Q: What does DFT-r2SCAN give for AlScCO (P63mc)?
A: The position of the strongest infrared absorption band is 600 cm-1, the IR intensity of the most intense mode is 2639 km/mol, the summed IR intensity ΣI_IR is 6163 km/mol and the ω_LO,max is 826 cm-1.

Q: What does DFT-r2SCAN give for BiSO3F (P21/m)?
A: The position of the strongest infrared absorption band is 771 cm-1, the IR intensity of the most intense mode is 1650 km/mol, the summed IR intensity ΣI_IR is 5614 km/mol and the ω_LO,max is 1040 cm-1.

Task: estimate the r2SCAN+rVV10 and r2SCAN result for Ge(SO4)2 (C2/c).
Answer: position of the strongest infrared absorption band 949 cm-1, IR intensity of the most intense mode 1184 km/mol, summed IR intensity ΣI_IR 5846 km/mol and ω_LO,max 1424 cm-1

Task: estimate the r2SCAN and HSE06 result for BaCuSi4O10 (P4/ncc).
Answer: position of the strongest infrared absorption band 1000 cm-1, IR intensity of the most intense mode 2770 km/mol, summed IR intensity ΣI_IR 12141 km/mol and ω_LO,max 1294 cm-1

Q: What does DFT-r2SCAN give for K2ScSi4O10F (I4/m)?
A: The position of the strongest infrared absorption band is 1037 cm-1, the IR intensity of the most intense mode is 5458 km/mol, the summed IR intensity ΣI_IR is 13412 km/mol and the ω_LO,max is 1168 cm-1.

Task: estimate the DFT-r2SCAN result for AlZnAgF6 (P-31c).
Answer: position of the strongest infrared absorption band 575 cm-1, IR intensity of the most intense mode 750 km/mol, summed IR intensity ΣI_IR 2281 km/mol and ω_LO,max 657 cm-1

Task: estimate the DFT-r2SCAN result for CsLiN2H4 (P6222).
Answer: position of the strongest infrared absorption band 552 cm-1, IR intensity of the most intense mode 386 km/mol, summed IR intensity ΣI_IR 2109 km/mol and ω_LO,max 3488 cm-1

Task: estimate the DFT-r2SCAN result for BiLaSrBaO6 (P-1).
Answer: position of the strongest infrared absorption band 510 cm-1, IR intensity of the most intense mode 981 km/mol, summed IR intensity ΣI_IR 8257 km/mol and ω_LO,max 617 cm-1

Q: What does r2SCAN and HSE06 give for PdCaF5 (Immm)?
A: The position of the strongest infrared absorption band is 559 cm-1, the IR intensity of the most intense mode is 712 km/mol, the summed IR intensity ΣI_IR is 2328 km/mol and the ω_LO,max is 678 cm-1.

Q: What does r2SCAN+U and HSE06 give for double perovskite TiNiLa2O6?
A: The position of the strongest infrared absorption band is 365 cm-1, the IR intensity of the most intense mode is 1321 km/mol, the summed IR intensity ΣI_IR is 11455 km/mol and the ω_LO,max is 686 cm-1.

Q: What does DFT-r2SCAN give for BaNb2O11P2 (R-3c)?
A: The position of the strongest infrared absorption band is 946 cm-1, the IR intensity of the most intense mode is 5231 km/mol, the summed IR intensity ΣI_IR is 24799 km/mol and the ω_LO,max is 1191 cm-1.

Q: What does r2SCAN+U and HSE06 give for VTa2O6 (P42/mnm)?
A: The position of the strongest infrared absorption band is 581 cm-1, the IR intensity of the most intense mode is 2805 km/mol, the summed IR intensity ΣI_IR is 13042 km/mol and the ω_LO,max is 829 cm-1.

Q: What does r2SCAN and HSE06 give for Zr3Gd4O12 (P1)?
A: The position of the strongest infrared absorption band is 348 cm-1, the IR intensity of the most intense mode is 2909 km/mol, the summed IR intensity ΣI_IR is 19907 km/mol and the ω_LO,max is 708 cm-1.

Task: estimate the r2SCAN+rVV10 and r2SCAN result for tin dithiocyanate (P-1).
Answer: position of the strongest infrared absorption band 2098 cm-1, IR intensity of the most intense mode 2921 km/mol, summed IR intensity ΣI_IR 5640 km/mol and ω_LO,max 2182 cm-1

Q: What does r2SCAN+U and HSE06 give for MnInMoF6 (P-31c)?
A: The position of the strongest infrared absorption band is 420 cm-1, the IR intensity of the most intense mode is 794 km/mol, the summed IR intensity ΣI_IR is 2425 km/mol and the ω_LO,max is 504 cm-1.

Task: estimate the r2SCAN+rVV10 and r2SCAN result for HgCdS2 (Pna21).
Answer: position of the strongest infrared absorption band 202 cm-1, IR intensity of the most intense mode 438 km/mol, summed IR intensity ΣI_IR 1307 km/mol and ω_LO,max 298 cm-1